Computed values

BaNi2GeSi (I4mm) by DFT (r2SCAN) -> DOS within ~0.2 eV of E_F 0.531 states/eV per atom
orthorhombic SnSi₃ (#42), +1.5% (010) biaxial strain, out-of-plane dimension fixed by DFT (PBE) -> strain energy 5.445 meV atom⁻¹, direction-averaged in-plane stress σ_ip (positive for tension) 2.226 GPa
tetragonal WMoIrO₉ (#99), at p = 12 GPa by DFT (PBEsol) -> theoretical bandgap energy 0.0 eV
tetragonal CuCl (#129) by PBE+U -> total energy with respect to the NaCl-type structure -81.19 meV atom⁻¹
orthorhombic La₄BiSb (#63) by DFT (PBE) -> DOS within ~0.4 eV of E_F 1.202 states/eV per atom, relative energy vs. I4mm ordering 2.019 meV atom⁻¹
α-LiGaO2 (R-3m) by MS2 (remark: doubtful: it includes the strain energy of another functional's geometry) -> E − E(Pna21) -39.46 meV atom⁻¹
orthorhombic Pb₂ScTaO₆ (#38) by MACE-MPA-0 (machine-learned potential) -> B_0 104 GPa
tetragonal Nb₁₀FeBi₄Sb (#97) by DFT (PBE) -> E_f 0.1 eV/atom
monoclinic Ge₂Sb₂Se₅ (#8) by DFT (LDA) -> V/N 25 Å3/atom
orthorhombic BaSrZr₂O₆ (#25), uniaxial [001] strain of +3%, laterally clamped by DFT (PBEsol) -> theoretical smallest direct gap 3.643 eV
orthorhombic Fe₂CoNi (#25) by PET-OMat-S (machine-learned potential) -> V/N 11 Å3/atom
cubic TlCl (#225), sheared by +1.5% between the [110] and [001] axes by PET-MAD-S 1.6 (machine-learned potential) -> strain energy 0.057 meV atom⁻¹, shearing stress (τ) 0.032 GPa
hexagonal W₃ZrS₄Se₄ (#187), biaxially strained by +1.2% in the (0001) plane by GFN1-xTB (tight binding) (remark: doubtful: it relaxed to a cell whose proportions differ from the given one's by over 8%) -> V/N 19 Å3/atom
tetragonal MgZnO₂ (#123), biaxially strained by -1.5% in the (001) plane by LDA+U -> strain energy 5.001 meV atom⁻¹, direction-averaged in-plane stress σ_ip (positive for tension) -5.600 GPa
MoSSe, 2D slab, in-plane uniaxial ε = +1.5%, ⊥ shortest lattice translation, other dimensions kept constant by Stillinger-Weber (force field) -> strain energy 2.103 meV atom⁻¹, uniaxial stress (tension positive) 1.484 N/m
Sn3C2Ge (P3m1) by DFT (LDA) -> V/N 19 Å3/atom
VO2 (Pnma), +3.6% shear strain between [100] and [001] by DFT (PBEsol) -> largest single-site spin moment (m_max) 1.029 μ_B, strain energy 1.771 meV atom⁻¹, shearing stress (τ) 1.027 GPa
monoclinic Sn₄GeSi₇ (#8), uniaxial [010] strain of +2%, laterally clamped by r²SCAN+rVV10 -> theoretical bandgap energy 0.0 eV
alpha-Ga₂O₃, biaxially strained by +1% in the (0001) plane by DFT (PBE) -> unit cell dimension a 5.116 angstrom, lattice parameter c 13.55 angstrom, density ρ 6.080 g/cm³, mean NN distance 1.965 angstrom, shortest center-to-vertex distance in the O coordination polyhedron 1.965 angstrom, longest O bond length in the first coordination shell 2.118 angstrom [experiment: unstrained Ga2O3 (α, R-3c): a = 4.98, c = 13.43 Å, density 6.4 g/cm³]
trigonal HfPtSe₄ (#164) by rev-vdW-DF2 (remark: doubtful: it includes the strain energy of another functional's geometry) -> E_f -0.9 eV/atom
orthorhombic BaCaAl₈ (#65) by DFT (PBEsol) -> V/N 22 Å3/atom
rhombohedral PdCo₃GeSi₃ (#146) by DFT (PBE) -> E_f -0.4 eV/atom
rhombohedral Na₂TaNbO₆ (#146) by DFT (PBE) -> elastic constant C33 196.3 GPa, elastic constant C44 43.27 GPa
tetragonal Fe₄S₃Te (#99), biaxially strained by +3% in the (001) plane by DFT (LDA) (remark: doubtful) -> DOS within ~0.2 eV of E_F 0.625 states/eV per atom